The reaction H2(g) + CH3* → H* + CH4(g) (exchange with a surface group; the molecule's H atom bonds to the surface group's C atom, and the rest of the molecule stays on the surface) at a surface In atom on otherwise H-terminated InN(0001) (H on three top atoms in four, a neighbouring In bears H, 1.30 nm² cell) was studied in r2SCAN+rVV10 (remark: not checked against measurements), where its energy barrier measured from the adsorbed state equals 0.88 eV, its E$_{TS}$ relative to separated reactants equals 0.70 eV, its reverse barrier from the adsorbed products equals 1.33 eV and its overall activation energy, largest rise from any state to a later one, with desorption included equals 0.88 eV.
Within harmonic transition-state theory on rev-vdW-DF2, the reaction Mo(C6H6)2* → Mo(cyclo[CCHCHCHCHCH])(C6H6)* + H* on Mo(110) precovered with 9.1 NH per nm² (1.75 nm² cell) (remark: this method missed its lab check on clean surfaces' barriers; the layer rearranges into a higher form than its reference, and a lower one may exist; the barrier may be too high, as the path starts above the reactants' lowest state; may be too fast, as any rise to the separated fragments isn't counted) is found to have a log₁₀ of the forward rate constant k$_{f}$ (s⁻¹) at 200 °C of 6.7, a log₁₀ of the forward rate constant k$_{f}$ (s⁻¹) at 300 °C of 7.8 and a log₁₀ of the forward rate constant k$_{f}$ (s⁻¹) at 400 °C of 8.5.
Within PBEsol, the nitrogen impurity at the asymmetric Σ9 CSL boundary on (111)/($\bar{1}$$\bar{1}$5), tilted about [1$\bar{1}$0], in fcc Cu (one solute atom per 1.00 nm²) (remark: only its sign in r2SCAN was checked against measurements) is found to have a solute-induced change in the work of separation per solute atom in the Rice-Wang model, solute staying where cleavage leaves it (negative = embrittling) of -0.21 eV.
The complex formed by a C substitutional and N in an interstitial position in Si (silicon) (charge 0, C1 symmetry, local vibrational mode: the 5th highest of 5) was studied in r2SCAN, where its proportion of the vibrational mode's kinetic energy localised on the carbon of the defect equals 0.76, its squared amplitude of the normalized mass-weighted eigenvector on a Si atom 2.00 Å from the defect C equals 0.12, its squared amplitude of the normalized mass-weighted eigenvector on a Si atom 2.02 Å from the defect C equals 0.03, its squared amplitude of the normalized mass-weighted eigenvector on a Si atom 1.98 Å from the defect C equals 0.02 and its angle between ⟨111⟩ and the displacement of the defect C atom equals 11 degrees.
GaN(10$\bar{1}$0) with one OH on each top Ga and one H on each top N, with adsorbed SiH$_{4}$ (coverage 1.01 per nm², intact) was studied in r2SCAN+rVV10, where its Q$_{Bader}$(adsorbate), net equals 0.01 e and its E$_{vac}$(after adsorption) − E$_{vac}$(before adsorption) equals -0.02 eV.
cubic rocksalt (B1) Al$_{0.75}$Sc$_{0.25}$N with 2.08% lanthanum substitution on the cation sublattice (stress-free, one quasi-random Al35Sc12LaN48 cell) was studied in r2SCAN (remark: not checked against measurements), where its a-axis lattice parameter equals 4.215 Å.
Within ωB97M(2) with measured sublimation enthalpies and rev-vdW-DF2's formation energy of the solid, the reaction Rh(CH2CHCH2)(CO)2(g) + Al(CH3)3(g) + 4/3 H2(g) → RhAl(s) + 11/9 CH3CHCH2(g) + 2 CO(g) + 7/3 CH4(g) (remark: the same calculation in ωB97M-V missed its lab check) is found to have an enthalpy of reaction at 298 K of -3.10 eV.
Within PBE0-D3(BJ)//ωB97X-D3(BJ), gaseous N2H (name: diazenyl radical) (remark: not checked against measurements; the neutral has a lower form) is found to have an IE_v of 9.60 eV and an adiabatic electron affinity (AEA) with the anion as a loose complex of fragments of 0.73 eV.
gaseous SnMe3(OAc)⁻ (doublet, rearranged, anion of: (acetato)trimethyltin) was studied in ωB97X-D3(BJ) (remark: the ion is at best metastable), where its ZPVE equals 4.247 eV.
Within harmonic transition-state theory on r2SCAN+rVV10//rev-vdW-DF2, the reaction Al(C2H5)3I* → Al(C2H5)2I* + C2H5* on Al/Sc-terminated Al3Sc(111) (remark: the same calculation in rev-vdW-DF2 missed its lab check on barriers; an adsorbate has partly split; no saddle, as the path falls straight to the products) is found to have a log10 of the reverse rate constant in s⁻¹ at 300 °C, per site at unit coverages of 1.8.
a free pair of neutral magnesium and zinc atoms (lowest electronic state found) was studied in scalar-relativistic r2SCAN, where its energy of the next electron configuration found above the lowest at 1.8 Å separation equals 0.02 eV, its energy of the next electron configuration found above the lowest at 2 Å separation equals 0.37 eV, its energy of the next electron configuration found above the lowest at 2.2 Å separation equals 0.69 eV and its energy of the next electron configuration found above the lowest at 2.4 Å separation equals 0.99 eV.
aqueous [In(C3H4N2)(H2O)5]³⁺ (octahedral, singlet, ligand bound by 1 ring N, protonated at ring N; ligand, in any protonation state: pyrazole) was studied in ωB97M-V/SMD//B3LYP-D4 with no outer waters (remark: a structure keeps a stray imaginary mode), where its IAO net charge q(In) equals 1.71 e, its intrinsic atomic orbital charge on the pyrazole ligand equals 0.31 e, its ⟨q$_{IAO}$⟩ of the H₂O ligands equals 0.20 e and its IAO partial charge of the most positively charged hydrogen atom equals 0.450 e.
Within PBE0-D3(BJ) on r2SCAN+rVV10 geometries, one Xe atom in fluorosilicate glass (SiOF) with 7% F (modelled as Si36F8O68) (at one cell's lowest site, centred 3.17 Å from the nearest atom of the undisturbed glass, closest contact Xe to O 3.35 Å) (remark: not checked against measurements; the glass is a bond-switching model) is found to have a solution energy (relative to the free gas, negative if bound) of -0.28 eV.
Within r2SCAN, an O atom (bonded to 1 In, 1 Ga and 2 Zn; 3.49 Å from the defect) at interstitial H (charge -1; as H on metal; nearest metals Zn at 1.7 Å, In at 2.3 Å, In at 2.4 Å, In at 2.5 Å and In at 3.0 Å) in amorphous indium gallium zinc oxide with an atomic ratio of In:Ga:Zn = 4:1:1 (remark: such values missed their lab check; a learned potential made the glass; usually not the lowest form at this charge; includes a lasting rearrangement of the glass) is found to have a ¹⁷O C_Q of 1.68 MHz and a quadrupolar asymmetry of 0.82.
gaseous SeOCl2 (name: dichlorooxoselenium) was studied in B2GP-PLYP-D3(BJ)//ωB97X-D3(BJ) (remark: not checked against measurements), where its IE_v equals 11.26 eV, its IE_ad equals 10.97 eV, its electron affinity (vertical) equals 0.87 eV and its anion vertical electron detachment energy (VEDE) equals 4.23 eV.
Within B2GP-PLYP-D3(BJ)//ωB97X-D3(BJ), the gas-phase dissociative electron attachment e⁻ + Ir(Me-amd)2 → Ir(Me-amd) + Me-amd⁻ (Me-amd: N,N'-dimethylacetamidinato) (remark: not checked against measurements) is found to have a thermochemical threshold at 0 K of 3.37 eV.